Simulation summary

| formula | space group | system | functional | remark | maximum zone-center phonon frequency (no LO-TO splitting) [cm^-1] |
|---|---|---|---|---|---|
| monoclinic ordered Si0.5Ge0.125Sn0.375 | P2 | -1.2% axial strain in the [001] direction | PET-MAD-S 1.6 (machine-learned potential) | without LO-TO splitting | 425 |
| monoclinic Cs4H4TeSSe2 | Cm | - | DFT-PBEsol | without LO-TO splitting | 2517 |